Simulation summary

When a neutral tellurium vacancy (VTe) (site 2 of 2) in Pt$_3$S$_2$Se$_2$Te$_2$ (No. 8) (36-atom cell) is calculated with r²SCAN+D3(BJ), the density of electronic states g(E) within roughly 0.4 eV on either side of the Fermi level is 0.277 states/eV per atom.
We ran mBEEF on neutral hydrogen in an interstitial position ($\mathrm{H_{i}}$) in Cu$_8$Sb (No. 139) (27-atom cell) and found that its density of electronic states g(E) within roughly 0.4 eV on either side of the Fermi level is 0.286 states/eV per atom.
When MgScPd6 (P4/mmm) is calculated with PBEsol, the density of electronic states g(E) within roughly 0.4 eV on either side of the Fermi level is 0.845 states/eV per atom.
When PtRh$_2$YB (No. 10) is calculated with optB88-vdW, the density of electronic states g(E) within roughly 0.4 eV on either side of the Fermi level is 0.152 states/eV per atom.
When a neutral Mg vacancy (site 3 of 5) in Mg15Mn (P-6m2) (48-atom cell) is calculated with r2SCAN, the density of electronic states g(E) within roughly 0.4 eV on either side of the Fermi level is 0.379 states/eV per atom, the spin polarization ratio near the Fermi energy is -13.66 %, the total spin moment m$_s$ of the cell is 12.37 Bohr magnetons and the largest on-site spin moment is 4.116 Bohr magnetons.
When Ga substituting for Zn (site 1 of 3) in Ba2PdZn4Ge3 (C222) (1 in 12) is calculated with PBEsol, the density of electronic states g(E) within roughly 0.4 eV on either side of the Fermi level is 0.287 states/eV per atom.
We ran PBEsol on D019 Co3Pt (P63/mmc) and found that its density of electronic states g(E) within roughly 0.4 eV on either side of the Fermi level is 0.839 states/eV per atom, its spin polarization ratio near the Fermi energy is -50.61 % and its largest on-site spin moment is 1.797 Bohr magnetons.
We ran LDA on CdIn4Sn4 (Cm) and found that its density of electronic states g(E) within roughly 0.4 eV on either side of the Fermi level is 0.477 states/eV per atom.